Calculated properties

* Mg<sub>2</sub>Pd<sub>3</sub>Au (space group Pmmm, no. 47), spin-restricted: r²SCAN volume 16.0 Å³ per atom
* TiW (space group Cmmm): Meep, on r2SCAN contrast of the mask's dense lines 90.6 %, mask's difference in best focus between two pitches 14.4 nm
* Sr<sub>2</sub>Nb<sub>5</sub>O<sub>9</sub> (space group P4/mmm, no. 123): r2SCAN+rVV10 shear modulus 112 GPa, Young's modulus 284 GPa
* Ga<sub>3</sub>O<sub>3</sub>N (space group R-3m, no. 166): r2SCAN+rVV10 volume 10.2 Å³ per atom
* Li2CaGeO4 (space group I-42m): r2SCAN+rVV10 highest vibration at Γ, without the longitudinal shift 725 cm⁻¹, frequency of the strongest infrared line 510 cm⁻¹, share of the strongest infrared line in the strength of all 28 %, strength of the strongest infrared line 1238 km/mol per formula unit, strength per volume of all the infrared lines 50.85 km/mol per Å³
* Sb2TeI (space group R-3m): r2SCAN+rVV10 volume 35.9 Å³ per atom
* BiInO<sub>4</sub> (space group P2<sub>1</sub>/c, no. 14): r²SCAN volume 13.4 Å³ per atom
* Mg<sub>13</sub>Ir<sub>3</sub> (0001) (space group R-3c, no. 167): r²SCAN surface energy 1.03 J/m²
* Rh<sub>2</sub>Sn<sub>3</sub> (space group P6<sub>3</sub>/mmc, no. 194): the Boltzmann equation for a metal (on r2SCAN's electron-phonon coupling, with PBEsol's spin-orbit correction) mean free path of electrons at 300 K 9.5 nm, phonon-limited resistivity at 300 K 15.78 μΩ cm, resistivity at 300 K of a square wire 8 nm wide in r2SCAN, with any correction for spin-orbit coupling 25.3 μΩ cm, Drude lifetime of the electrons at 300 K in r2SCAN, with any correction for spin-orbit coupling 11.4 fs, ratio of the highest to the lowest resistivity by direction in r2SCAN, with any correction for spin-orbit coupling 2.74, phonon-limited resistivity at 300 K along the best direction in r2SCAN, with any correction for spin-orbit coupling 12.44 μΩ cm
* NiTiTeO6 (space group P42nm): r2SCAN+U strength of the strongest infrared line 2522 km/mol per formula unit, strength per volume of all the infrared lines 106.56 km/mol per Å³, share of the strongest infrared line in the strength of all 24 %, highest vibration at Γ, without the longitudinal shift 816 cm⁻¹
* KIrSi (space group P4/nmm): r2SCAN, from the Fermi surface mean plasma frequency in r2SCAN 2.23 eV
* Na3SbS3 (space group P213): r2SCAN, of the electrons alone, at long wavelengths birefringence 0.000, refractive index 2.168
* CsCl-type ScCu: r²SCAN spin polarisation of the current, negative for the minority spin 0.00 %, lowest plasma frequency of any direction 5.60 eV, highest plasma frequency of any direction 5.60 eV, resistivity times mean free path 9.3 10⁻¹⁶ Ω m², resistivity times mean free path, along the best axis 9.3 10⁻¹⁶ Ω m², resistivity times mean free path, along the worst axis 9.3 10⁻¹⁶ Ω m²
* Nb<sub>4</sub>MoMn (111) (space group P4/mmm, no. 123), spin-restricted: r²SCAN surface energy 2.69 J/m²
* Ta<sub>7</sub>W<sub>5</sub> (110) (space group P4/mmm, no. 123): r²SCAN surface energy 2.93 J/m²
* barite-type rubidium perchlorate: r2SCAN+rVV10 magnetic moment 0.00 μB per atom
* Rb<sub>2</sub>BaCr<sub>2</sub>O<sub>8</sub> (space group R-3m, no. 166): r2SCAN+U with independent particles and r2SCAN+U's gap, where absorption reaches 1 per μm (remark: by direct transitions alone, 0.17 eV above the indirect gap) photon energy at which absorption reaches 1 per μm 3.49 eV
* Ti<sub>3</sub>Zn<sub>2</sub>O (space group P4<sub>1</sub>32, no. 213): r2SCAN+rVV10 shear modulus 104 GPa, Young's modulus 255 GPa
* Nb<sub>5</sub>Al<sub>2</sub>C<sub>3</sub> (space group R-3m, no. 166): r2SCAN+rVV10 formation energy -0.64 eV per atom
* YTa<sub>3</sub>N<sub>6</sub> (space group P2<sub>1</sub>/m, no. 11): r²SCAN formation energy -1.38 eV per atom
* Li<sub>2</sub>PbHfF<sub>8</sub> (space group I-4, no. 82), gap: HSE06, wavelength: 589, thickness: 500: r2SCAN with spin-orbit coupling, by independent particles and with the shift to HSE06's gap spread of the onset of absorption between polarisations with spin-orbit coupling 0.00 eV, absorption coefficient at 589 nm with spin-orbit coupling 0 per μm, limiting solar efficiency of a film 500 nm thick with spin-orbit coupling 0.0 %, electronic permittivity by independent particles with spin-orbit coupling 2.61, Abbe number with spin-orbit coupling 51.6
* CaCdZn<sub>2</sub>O<sub>4</sub> (space group I-42m, no. 121): Boltzmann equation in r2SCAN share of the lattice thermal conductivity that is tunnelling between modes in r2SCAN at 300 K 2.05 %, ratio of the best direction's lattice thermal conductivity to the worst's at 300 K by the Boltzmann equation in r2SCAN 1.58, lattice thermal conductivity in its worst direction at 300 K by the Boltzmann equation in r2SCAN 7.14 W/(m K), mean width of the phonons, as a share of their frequency, in r2SCAN at 300 K 1.3 %, mean lattice thermal conductivity at 300 K by the Boltzmann equation in r2SCAN 9.93 W/(m K)
* HgCd<sub>2</sub>S<sub>3</sub> (space group Imm2, no. 44): r²SCAN shear modulus 16 GPa, Young's modulus 45 GPa
* MnGe2Se4 (space group R-3m): r²SCAN formation energy -0.41 eV per atom
* Hf<sub>3</sub>C<sub>2</sub>O (space group C2/m, no. 12), wavelength: 633, thickness: 10: GGA-PBEsol yellowness b* 21, chroma C* 23, share of sunlight that a flat surface absorbs 42 %, transmittance of daylight through a film 10 nm thick 55 %, width of the hyperbolic range of photon energy 0.00 eV, contrast of the reflectance between polarisations at 633 nm 13 points
* cesium scandium molybdate (space group P-3m1, no. 164): Boltzmann equation in r2SCAN mean width of the phonons, as a share of their frequency, at 300 K by the Boltzmann equation in r2SCAN 19.13 %
* TlErS<sub>2</sub> (space group R-3m, no. 166): PBEsol, with HSE06's band energies weighted electron mobility, the mobility times the density-of-states mass to the power 3/2 43 cm²/(V s), electron mobility along c, where the crystal is tetragonal, trigonal or hexagonal 20 cm²/(V s)
* zinc silicon arsenide (space group P-4m2, no. 115): r2SCAN+rVV10 bulk modulus 80 GPa
* ScGeTe<sub>4</sub> (space group P-1, no. 2): r2SCAN+D4 bulk modulus 16 GPa
* Zr<sub>4</sub>TiSiSb<sub>2</sub> (310) (space group I4/mcm, no. 140): r²SCAN surface energy 1.64 J/m²
* monoclinic Sc2NaS3 (space group C2/m), spin-orbit: if heavy: r2SCAN with the coupling to phonons Sommerfeld coefficient γ in r2SCAN, with any correction for spin-orbit coupling 7.95 mJ/(mol K²)
* LiCN (space group Pnma): r²SCAN electronic permittivity by r2SCAN 1.95